Simulation summary

With DFT (r2SCAN), we obtain for NiPtCoFe (space group Pmm2) (+0.8% [010] uniaxial strain) a mean density of states in a window of roughly ±0.2 eV centred on E$_F$ of 0.809 states/eV per atom, a mean carrier speed at the Fermi energy of 3.225 10⁵ m/s, a spin polarization ratio near the Fermi energy of -63.19 % and a largest atomic spin magnetic moment of 3.037 μB.